DFT results

With r²SCAN, we obtain for VP2 in C2/m (r2SCAN structure, axes b < c < a) a ⟨vF⟩ of 3.15 ×10⁵ m/s.